ruthenium [Fm-3m], C interstitial at the (111) intrinsic stacking fault
functional: RPBE on rescaled r2SCAN geometries (VASP)
remark: not checked against measurements
segregation energy at the lowest-energy site in the fault (negative = bound): 0.926 eV
minimum segregation energy among sites near the fault, negative if attractive: 0.091 eV